DFT results

## alpha-quartz SiO2 (P3221), Al on Si's site next to C on Si's site, charge +1, spin 1, about C1 symmetry, nucleus: O with 1 Si at 1.66 Å, with the most spin
r²SCAN on HSE06 geometries results
remark: in a test radical the isotropic part was over 25% off the all-electron value
a_iso(¹⁷O): -46.5 MHz
uniaxial hyperfine constant b of the oxygen-17 nucleus (A∥ = a + 2b): -66.1 MHz